Simulation summary

ZnCoF4 (C2/c, monoclinic) by r²SCAN+U -> electrons per atom (filled shells, Zn 3d) 10, band centre from the valence band top (filled shells, Zn 3d) -3.72 eV, electrons per atom (filled shells, Co 3d) 7.1, band centre from the valence band top (filled shells, Co 3d) -2.01 eV, electrons per atom (filled shells, F 2p) 5.8, band centre from the valence band top (filled shells, F 2p) -3.54 eV
ScTiAl4 (F-43m, cubic) by r2SCAN meta-GGA -> nearest neighbours (Al–Al) 2.62 Å, nearest neighbours (Sc–Al) 3.07 Å, nearest neighbours (Ti–Al) 3.07 Å
Pt3IrO8 (P63mc) by HSE06 hybrid DFT -> sizes of the largest moments within atomic spheres (Ir) 0.46 μB
YbSn(PO4)2 (C2/c, monoclinic) by r2SCAN meta-GGA -> formation energy -2.52 eV per atom
NaSbBr2F4 (P4_2/m, tetragonal) by HSE06 hybrid DFT -> theoretical band gap 3.84 eV
BaAc2PtO5 (P4/mbm, tetragonal) by r²SCAN with spin–orbit coupling -> valence spin splitting 0.00 meV, valence spin splitting coefficient α 0.00 eV Å, conduction spin splitting 0.00 meV, conduction spin splitting coefficient α 0.00 eV Å
C16H16O3 (P-1, triclinic) by HSE06 hybrid DFT -> theoretical band gap 4.49 eV
KTlSnF6 (P-31c, trigonal) by r²SCAN shifted to the HSE06 gap -> refractive index at long wavelengths 1.52, electronic permittivity 2.30, refractive index at 589 nm 1.53, birefringence at long wavelengths 0.008, birefringence at 589 nm 0.007, Abbe number 42
Ir2Zn5Ga (Immm, orthorhombic) by r2SCAN meta-GGA -> interband ε2 (3 eV) 12, interband ε2 (5 eV) 8.5
Fr2ScF5 (P4/mmm, tetragonal) by HSE06 hybrid DFT -> theoretical least direct gap 7.93 eV, theoretical band gap with spin-orbit coupling 7.52 eV, theoretical least direct gap with spin-orbit coupling 7.52 eV
ScNiP2 (P4/nmm, tetragonal) by r2SCAN meta-GGA -> quadrupole coupling size (Ni) 13.5 MHz, highest NQR line (Ni) 6.73 MHz
Ni2TeSe (Amm2, orthorhombic) by r2SCAN meta-GGA -> field gradient Vzz (Te) -10.1 ×10²¹ V/m², field gradient's asymmetry (Te) 0.64, field gradient Vzz (Se) -8.16 ×10²¹ V/m², field gradient's asymmetry (Se) 0.30
Rb6HgBr8 (R-3) by r²SCAN+rVV10 -> energy above hull 34 meV/atom, cohesive energy 2.85 eV/atom, density 4.07 g/cm³, formation energy with spin-orbit coupling -1.676 eV/atom
C8H5ClN2O6 (P-1, triclinic) by r²SCAN+rVV10 -> field gradient Vzz (Cl) 38.4 ×10²¹ V/m², field gradient's asymmetry (Cl) 0.23, quadrupole coupling size (Cl) 75.8 MHz, highest NQR line (Cl) 38.2 MHz
Sc2O2S (P-3m1, trigonal) by r²SCAN shifted to the HSE06 gap -> onset of direct absorption at 1 per μm 3.94 eV, theoretical onset above band gap 0.74 eV, onset of direct absorption at 10 per μm 4.05 eV, direct absorption at 589 nm 0.00 per μm, efficiency of an ideal solar cell 0.5 μm thick by direct absorption 0.0 %
In2Se3 (R-3, rhombohedral) by r²SCAN+rVV10 -> nearest neighbours (In–Se) 2.72 Å